At the GGA-PBEsol level, Au3InSbBi (010) (P2_1/m) (film thickness 8.2 Å) shows a density of states within about 0.2 eV of the Fermi level of 0.343 states/eV per atom. At the HSE level, a (010) surface slab of Hf2ZnSi (about 9 Å thick, orientation given in the ordered crystal's axes, with cadmium in place of the outermost zinc) shows a density of states within about 0.2 eV of the Fermi level of 0.627 states/eV per atom. According to DFT-LDA, a sheet of TaSnPtS6 (Cm) (2 layers) has a density of states within about 0.2 eV of the Fermi level of 0.395 states/eV per atom. At the r2SCAN+SOC level, CaTi2Ir3 (P4/mmm) shows a density of states within about 0.2 eV of the Fermi level of 0.518 states/eV per atom.